DFT results

Calculations on gaseous CaH2 (name: calcium dihydride) with ωB97X-D3(BJ) yield a Ca–H distance (center to ligand) of 2.053 Å and an angle between two Ca–H bonds of 179 °.